| formula | symmetry | case | functional | near-Fermi-level density of states (DOS, window half-width ≈ 0.4 eV) [states/eV per atom] |
|---|---|---|---|---|
| Y2Sc2Ge2N | I4/mmm | neutral C interstitial, 35-atom cell | vdW-DF-cx | 0.503 |
| B4GaP5 | No. 160 | Ga-site Sn, 1 in 4 | r²SCAN+SOC | 0.136 |